First-principles data

Calculations on a suspended (111)-oriented film, 1.24 nm in thickness, of TiSi2 (Fddd, no. 70) (20-atomic-layer slab, Si termination on both sides, each truncated 0.28 Å above the underlying Si layer, axes chosen so that a < b < c) with r²SCAN (remark: not checked against measurements; partly reconstructed from the ideal cut) yield a per-atom excess energy E_exc vs. bulk (0 K, extra atoms vs. diamond Si) of 0.280 eV atom⁻¹ and an excess energy normalized by nominal surface area (T = 0 K, extra atoms referred to diamond-phase Si) of 1.99 J m⁻². Calculations on the gas-phase reaction CHCCHCHCHO → CHCHCCH + HCO with PBE0-D3(BJ) (remark: not checked against measurements) yield a reaction enthalpy Δ_rH at T = 298 K of 414.4 kJ/mol and an entropy change on reaction at a temperature of 298 K and a pressure of 1 bar of 183 J/(mol K). With ωB97M-V/SMD//B3LYP-D4 with 12 explicit outer waters, we obtain for aqueous [Te(OH)6] (octahedral, singlet) a ⟨Σq_IAO⟩ of the outer waters of 0.20 e. Calculations on neutral Si–N bond hydrolysis in Si(CH3)3–NHSiH3 (SiCN cluster model) in water (direct reaction in pure water with 3 more waters included explicitly, no intermediate adduct) with PBE0-D3(BJ)/SMD//B3LYP-D4 (remark: this method missed its lab check; the change with temperature is unreliable; ωB97M-V's Si-N barriers are far below those from measured etch rates) yield a per-bond log10 TST rate (rate in s⁻¹) in water alone at T = 80 °C of -6.5 and a per-bond log10 TST rate (rate in s⁻¹) in water alone at T = 160 °C of -4.5. With HSE06 ΔSCF on r²SCAN+rVV10 geometries, we obtain for an O atom (bonded to O, and to N of the surface) of intact adsorbed O3 on amorphous Si3N4 with 4.3 NH2 and 4.3 NH per nm² (coverage 0.86 per nm²) (remark: not checked against measurements; one small patch, and a learned potential made the glass; the surface is metastable, as it has a lower form; at best metastable, as a reacted form is lower; less sure, as electrons probably drifted into a level that the hole pulls down) an O 1s core-level shift (CLS) from O bonded to O in the free O3 molecule of -4.15 eV. Calculations on the reaction SiH(CH3)3(g) + SiH4(g) → CH3SiH(CH3)SiH3(g) + CH4(g) with CCSD(T)//ωB97X-D3(BJ) (remark: not checked against measurements) yield an enthalpy change of the reaction at 298 K of 4.2 kJ/mol. With r²SCAN, we obtain for V_Lu at the Al/Lu-terminated L1_2 Al3Lu(100) surface (ideal bulk truncation, energetically most favorable termination) (remark: not checked against measurements; uses lower magnetic states in which it wasn't relaxed) a 300 °C effective formation energy referred to the bulk crystal at stoichiometry of 0.58 eV. Calculations on the Ru(0001) surface with a full monolayer of hydrogen adsorbed at fcc sites (slab cell with a surface area of 1.01 nm²) with r²SCAN+rVV10 yield a work function φ of 5.07 eV. With r²SCAN+rVV10, we obtain for MnCl2(10-14) (A = 1.58 nm² per surface cell) a VBM position of the slab on the absolute vacuum scale of -6.20 eV and a conduction band minimum of the slab relative to vacuum of -3.71 eV. Calculations on neutral Ge–Si bond hydrolysis in GeH3–SiH3 (SiGe cluster model) in water (direct reaction in pure water with 3 more waters included explicitly, no intermediate adduct) with ωB97M-V/C-PCM//B3LYP-D4 (remark: this method missed its lab check; ωB97M-V's barriers for Ge and SiGe are far above those from measured etch rates) yield a maximum Gibbs energy rise from the reactants or any minimum to a later transition state at 25 °C of 210.5 kJ/mol and a per-bond log10 TST rate (rate in s⁻¹) in water alone at T = 25 °C of -24.1. With r²SCAN, we obtain for an In atom (bonded to 6 O at 2.12 to 2.55 Å) in a-In-Zn-O (cation ratio In:Zn = 1:1) (melt-quench model no. 4, without defects) (remark: such values missed their lab check, which had only other elements; a learned potential made the glass) a nuclear quadrupole interaction constant C_Q(¹¹⁵In) of -165 MHz and an EFG asymmetry parameter η of 0.77. With r²SCAN+rVV10, we obtain for CF4 on H-terminated Si0.5Ge0.5(100)-(2×1), with one H per dimer atom (undissociated, 0.82 molecules/nm²) (remark: one random arrangement of the alloy) a deformation energy of the surface of 0.00 eV, an adsorbate distortion energy of 0.00 eV, an E_int between the deformed adsorbate and surface of -0.19 eV, an adsorption energy contribution from nonlocal vdW correlation of -0.15 eV, a ΔE_ZPE on adsorption of 0.01 eV and an ω_max of the adsorbate (harmonic) of 1234 1/cm. Calculations on In(CH3)3 adsorbate on the bare Ti(0001) surface (undissociated, 0.84 molecules/nm²) with rev-vdW-DF2 (remark: the program warned about an electronic state; partly dissociated, with a bond stretched by over 18%; may include a change of the slab's magnetic state; at best metastable, as a reacted form is lower in r2SCAN+rVV10) yield a shortest bond length between an C atom of the adsorbate and an Ti atom of the surface of 2.08 Å. Calculations on the loss of one H atom from adsorbed CH2CHCH2 to the Ni(111) surface, leaving CH2CHCH* and H* with RPBE//rev-vdW-DF2 yield an activation energy (E_a) relative to the adsorbed reactant state of 0.62 eV. With RPBE at r²SCAN's lattice, we obtain for C_i–C_i in 4H-SiC (4H polytype, charge +2, Cs symmetry, local vibrational mode: the highest of 4, shared by the defect's C and C) a harmonic vibrational frequency of 1788 1/cm. With PBEsol + Kubo-Greenwood, we obtain for C atoms randomly occupying interstitial sites in NiSi2 (Fm-3m, no. 225) (concentration of 2.9 per 100 host sites, no thermal vibrations, isotropic average) (remark: not checked against measurements; over 15% unsure, as the sampled cells differ; many defects may have changed form on relaxing) an electrical resistivity in the T → 0 limit of 64.9 μΩ·cm and a ratio of residual resistivity ρ_0 to defect content of 22 μΩ cm per % of sites.